First-principles data

According to r2SCAN+rVV10, one H2O molecule in vitreous LaAlO3 (at rest in the lowest-energy site of one cell, centered 2.4 Å from the nearest atom of the pristine glass, shortest contact H–O 1.48 Å) (remark: a learned potential made the glass; for the intact gas, which may also react with the glass) has a q_Bader(molecule) of -0.09 e, a greatest distance between bonded atoms of the molecule of 1.043 Å, a largest atomic displacement u_max (glass atoms only) of 0.21 Å and a strain energy of the glass network of 0.39 eV.

At the HSE06-D3//r2SCAN+rVV10 level, SiMe3Cl adsorbed on bare amorphous HfO2 (coverage 0.84 per nm², reacted: split into SiC3H9 (on O) and Cl (on Hf), 1 Si-Cl bond opened) (remark: not checked against measurements; one small patch, and a learned potential made the glass; other products may be lower) shows a reaction energy for chemisorption from the gas, with reaction at the surface (negative = exothermic) of -3.19 eV.

According to PBEsol on r2SCAN geometries, rhenium interstitial in amorphous Ta50Si20N30 (largest-void insertion with ionic relaxation, mean of the per-site values) (remark: the same calculation in r2SCAN missed its lab check; a learned potential made the glass; an estimate, as the glass settled further at some sites; single hops understate the barrier to diffusion) has a solution energy at the transition state of the lowest-barrier hop (bulk Re reference) of 2.08 eV.

At the r2SCAN on HSE06 geometries level, a Mg–Be defect pair (Mg_Al–Be_Al) in wurtzite aluminum nitride (P6_3mc, No. 186) (0 charge state, S = 1, near-C1 symmetry) shows a net spin magnetization summed over all Al sites of 0.01 electrons, a net spin magnetization summed over all Be sites of 0.00 electrons, a net spin magnetization summed over all Mg sites of 0.03 electrons and a net spin magnetization summed over all N sites of 1.96 electrons.

At the HISS level, oxygen vacancy near the a-HfO2/a-In2O3 interface (z = 1.0 Å into a-HfO2 (z = 0 at interface 1), bonding neighbors: 3 Hf, 1 In, EF = 0 at the a-In2O3 VBM, O2 molecules as chemical potential reference) (remark: one site in one model; not converged with the cell's size; not checked against measurements) shows an E_form(q = +1) of 1.76 eV.

At the optB86b-vdW on r2SCAN geometries level, a Li substitutional (Li_Ti) in titanium (P6_3/mmc, No. 194) (remark: not checked against measurements) shows a solution energy of Li relative to bulk Li of 0.92 eV.

According to RPBE on r2SCAN geometries, vacancy-mediated Li diffusion in titanium silicocarbide (P6_3/mmc, No. 194) (on the Si sublattice, in a pair with one Si vacancy) (remark: the same calculation in r2SCAN missed its lab check; diffusion in real samples may be far faster) has an Ea for diffusion, equilibrium cv, vs. bulk Si of 2.82 eV.

At the HSE06 level, C on Al's site next to Cl on O's site in alpha-Al2O3 (R-3c) (charge +1, spin 1/2, about C1 symmetry, nucleus: Al with 6 O at 1.83 to 1.97 Å, 2.71 Å from the atom with the most spin) (remark: the isotropic part lacks core polarization) shows an isotropic ²⁷Al HFCC of 38.1 MHz and an axial part b of the aluminum-27 hyperfine interaction (A∥ = A_iso + 2b) of 2.48 MHz.

At the RPBE//r2SCAN+rVV10 level, a neutral S atom on Si's site in Br-covered Si(001)-2×1 (2.36 nm² cell) (remark: r2SCAN+rVV10 missed its lab check; includes a rearrangement of the surface) shows a third-layer segregation energy under a dimer row, referenced to the ninth layer, negative if favourable of -0.16 eV.

At the LAK on r2SCAN geometries level, a Ga atom (neighbours O at 1.84, 1.84, 1.85 and 1.85 Å; nearest metal Zn at 2.89 Å; 4.41 Å from the defect) at an O vacancy holding one H (charge 0; as H on metal; the missing O was bonded to 1 Ga and 3 Zn; nearest metals Zn at 1.7 Å, Zn at 2.0 Å, Ga at 2.2 Å, Zn at 2.7 Å and Zn at 3.0 Å) in amorphous Ga-Zn oxide (Ga:Zn = 1:1) (remark: not checked against measurements; a learned potential made the glass; it may ionize in a larger cell; the isotropic part lacks core polarization; this form is never the stable one in HSE06) shows an isotropic component of the ⁶⁹Ga hyperfine coupling tensor of 62.4 MHz, a principal hyperfine parameter Aii(⁶⁹Ga), smallest by absolute value of 60.1 MHz, an intermediate-magnitude principal value of the ⁶⁹Ga hyperfine tensor of 60.7 MHz and a largest-magnitude ⁶⁹Ga A-tensor principal component of 66.3 MHz.

According to HSE06 on r2SCAN geometries, a Ga atom (bonded to 5 O; to 4 O without the defect; 2.55 Å from the defect) at an O vacancy holding two H (charge 0; as two H on metals; the missing O was bonded to 1 In, 1 Ga and 1 Zn; nearest metals Ga at 1.7 Å, Zn at 2.1 Å, In at 2.2 Å, Zn at 3.4 Å and Ga at 3.5 Å) in amorphous indium gallium zinc oxide with an atomic ratio of In:Ga:Zn = 2:1:2 (remark: such values missed their lab check; a learned potential made the glass) has a C_Q (e²qQ/h) of ⁷¹Ga of 4.7 MHz.

At the r²SCAN level, an isolated [001] wire in vacuum, 0.61 nm in diameter, of palladium monosilicide (Pnma, No. 62) (Pd6Si6 per period, 12 atoms in total) shows a g(EF), electronic density of states per atom at the Fermi level of 0.620 states/(eV atom).

At the PBEsol on HSE06 geometries level, a Mg–Mg defect pair (Mg_Si–Mg_Si) in α-quartz silicon dioxide (P3_221, No. 154) (charge -1, spin 1/2, about C1 symmetry, nucleus: Si with 4 O at 1.56 to 1.64 Å, 3.88 Å from the atom with the most spin) shows a spin density integrated over the atom's Voronoi cell of 0.004 electrons.

At the B3LYP-D4/C-PCM level, the transition state in the aqueous oxidation of the Ge-Si bond of GeH3-SiH3 (a cluster model of SiGe) by ClO⁻ (3 further explicit waters, etchant at 1 mol/L, one-step oxidation; at this point: Ge-O forms, Si-O forms, Ge-Si breaks and O-Cl breaks) shows a length of the Ge–Si bond to the leaving group of 2.483 Å, an imaginary-mode frequency νi (magnitude) of 347 cm-1, a Ge···O distance for the bond being formed of 2.732 Å and a bond angle between the attacking and departing groups of 41 degrees.

According to r2SCAN with semicore states, an O atom (bonded to 2 Ga and 1 Zn at 1.78 to 2.11 Å) in a-GaZnO (Ga:Zn = 5:1) (no defects, quench #4) (remark: such values missed their lab check; a learned potential made the glass) has a ¹⁷O NMR quadrupolar coupling parameter C_Q of -4.76 MHz.

According to ωB97M-V/SMD//B3LYP-D4, the first intermediate in the aqueous oxidation of the Ge-Si bond of Ge(SiH3)2(OH)-SiH3 (a cluster model of SiGe) by H2O2 (3 further explicit waters, etchant at 1 mol/L, multistep oxidation; at this point: with the bond whole) has a Ge–Si(leaving group) Wiberg bond index of 0.89, a q_IAO(central Ge) of 0.22 e and a charge of the departing Si atom in the intrinsic atomic orbital basis of 0.61 e.